{"compound": "the reaction cyclo[CCCCHCHCH]* → CCHCHCHCC* on Ru(10-15)", "method": "r²SCAN+rVV10//rev-vdW-DF2", "remark": "not checked against measurements", "reaction energy at infinite separation of the adsorbed species [eV]": -1.15}
{"compound": "*CH₃C → *CH₂C + *H over Mo(111)", "method": "rev-vdW-DF2", "remark": "not checked against measurements", "reaction energy at infinite separation of the adsorbed species [eV]": -0.29}